Calculated properties

a (001)-oriented PrAlGe surface in I41md (terminated by a half-occupied layer of Pr, with Ge beneath) was studied in r²SCAN, where its work function equals 2.93 eV.